Simulation summary

When Fe9Ge [C2/m, no. 12] is calculated with PBEsol+DMFT, the largest persistent d-electron local moment in the paramagnet is 2.248 μ_B and the largest instantaneous d-shell moment m_inst is 2.567 μ_B. We ran PBEsol+DMFT on CoNbTi4 [P4/mmm, no. 123] (strained +4.5% in shear between [001] and [100]) and found that its largest persistent d-electron local moment in the paramagnet is 0.316 μ_B, its largest instantaneous d-shell moment m_inst is 1.780 μ_B and its quasi-particle mass in units of the bare band mass is 1.264. We ran PBEsol+DMFT on Zr2Co [I4/mcm] and found that its largest persistent d-electron local moment in the paramagnet is 0.155 μ_B, its largest instantaneous d-shell moment m_inst is 1.443 μ_B and its quasi-particle mass in units of the bare band mass is 1.131. When 1T-vanadium diselenide is calculated with PBEsol+DMFT, the largest persistent d-electron local moment in the paramagnet is 0.625 μ_B, the largest instantaneous d-shell moment m_inst is 1.927 μ_B and the quasi-particle mass in units of the bare band mass is 1.610. When ordered Mo0.5W0.5SeTe [P-6m2, no. 187] is calculated with PBEsol+DMFT, the largest persistent d-electron local moment in the paramagnet is 0.042 μ_B and the largest instantaneous d-shell moment m_inst is 1.787 μ_B. When Y2Mn2FeCoGe4 [C222] is calculated with PBEsol+DMFT, the largest persistent d-electron local moment in the paramagnet is 2.995 μ_B and the largest instantaneous d-shell moment m_inst is 3.275 μ_B. We ran PBEsol+DMFT on ZrV2S4Se2 [P-3m1] and found that its largest persistent d-electron local moment in the paramagnet is 0.900 μ_B, its largest instantaneous d-shell moment m_inst is 1.960 μ_B and its quasi-particle mass in units of the bare band mass is 1.860. When ordered WTiS3.5Se0.5 [P3m1, no. 156] (-1.5% isotropic strain within the (0001) plane) is calculated with PBEsol+DMFT, the largest persistent d-electron local moment in the paramagnet is 0.050 μ_B, the largest instantaneous d-shell moment m_inst is 1.507 μ_B and the quasi-particle mass in units of the bare band mass is 1.074. When CuNi3 [I4/mmm, no. 139] is calculated with PBEsol+DMFT, the largest persistent d-electron local moment in the paramagnet is 0.308 μ_B, the largest instantaneous d-shell moment m_inst is 1.020 μ_B and the quasi-particle mass in units of the bare band mass is 2.268. When PbMn3 [P6_3/mmc, no. 194] is calculated with PBEsol+DMFT, the largest persistent d-electron local moment in the paramagnet is 3.682 μ_B and the largest instantaneous d-shell moment m_inst is 3.797 μ_B. We ran PBEsol+DMFT on YRhC2 [Amm2] (+2% uniaxial strain along [010]) and found that its largest persistent d-electron local moment in the paramagnet is 0.024 μ_B, its largest instantaneous d-shell moment m_inst is 1.252 μ_B and its quasi-particle mass in units of the bare band mass is 1.048. We ran PBEsol+DMFT on C54 titanium disilicide (uniaxially strained by +2.4% along [001], zero transverse strain) and found that its largest persistent d-electron local moment in the paramagnet is 0.099 μ_B, its largest instantaneous d-shell moment m_inst is 1.640 μ_B and its quasi-particle mass in units of the bare band mass is 1.102. We ran PBEsol+DMFT on ReFeNi [P3m1] (remark: not the ground state) and found that its largest persistent d-electron local moment in the paramagnet is 1.009 μ_B, its largest instantaneous d-shell moment m_inst is 2.101 μ_B and its quasi-particle mass in units of the bare band mass is 1.946. We ran PBEsol+DMFT on Co2N (dicobalt nitride) [Pnnm, no. 58] (strained +5.4% in shear between [010] and [100]) and found that its largest persistent d-electron local moment in the paramagnet is 0.431 μ_B, its largest instantaneous d-shell moment m_inst is 1.619 μ_B and its quasi-particle mass in units of the bare band mass is 1.691. We ran PBEsol+DMFT on HfNbCN [I-4m2, no. 119] and found that its largest persistent d-electron local moment in the paramagnet is 0.069 μ_B, its largest instantaneous d-shell moment m_inst is 1.638 μ_B and its quasi-particle mass in units of the bare band mass is 1.060. We ran PBEsol+DMFT on Ni4ZrMg [F-43m, no. 216] and found that its largest persistent d-electron local moment in the paramagnet is 0.069 μ_B, its largest instantaneous d-shell moment m_inst is 1.003 μ_B and its quasi-particle mass in units of the bare band mass is 1.363. When NbAs [I41md] (+5.4% shear strain between [100] and [001]) is calculated with PBEsol+DMFT, the largest persistent d-electron local moment in the paramagnet is 0.046 μ_B, the largest instantaneous d-shell moment m_inst is 1.732 μ_B and the quasi-particle mass in units of the bare band mass is 1.091. We ran PBEsol+DMFT on Zn5AgNi [P4/mmm, no. 123] and found that its largest persistent d-electron local moment in the paramagnet is 0.043 μ_B, its largest instantaneous d-shell moment m_inst is 0.856 μ_B and its quasi-particle mass in units of the bare band mass is 1.069. We ran PBEsol+DMFT on ZnPdRhLi [F-43m, no. 216] and found that its largest persistent d-electron local moment in the paramagnet is 0.103 μ_B, its largest instantaneous d-shell moment m_inst is 1.006 μ_B and its quasi-particle mass in units of the bare band mass is 1.154. We ran PBEsol+DMFT on TiBaP2S8 [P-3, no. 147] and found that its largest persistent d-electron local moment in the paramagnet is 0.034 μ_B and its largest instantaneous d-shell moment m_inst is 1.441 μ_B. We ran PBEsol+DMFT on CoMnTbSi2 [I-4m2, no. 119] and found that its largest persistent d-electron local moment in the paramagnet is 1.484 μ_B, its largest instantaneous d-shell moment m_inst is 2.321 μ_B and its quasi-particle mass in units of the bare band mass is 2.421. We ran PBEsol+DMFT on CoTa2P [Amm2, no. 38] and found that its largest persistent d-electron local moment in the paramagnet is 0.179 μ_B, its largest instantaneous d-shell moment m_inst is 1.399 μ_B and its quasi-particle mass in units of the bare band mass is 1.152. When FeV5 [P4/mmm, no. 123] (using the Ta5Fe cell parameters) is calculated with PBEsol+DMFT, the largest persistent d-electron local moment in the paramagnet is 1.139 μ_B, the largest instantaneous d-shell moment m_inst is 2.205 μ_B and the quasi-particle mass in units of the bare band mass is 1.943. We ran PBEsol+DMFT on Ti2Ta3 [R-3m] and found that its largest persistent d-electron local moment in the paramagnet is 0.258 μ_B, its largest instantaneous d-shell moment m_inst is 1.637 μ_B and its quasi-particle mass in units of the bare band mass is 1.116.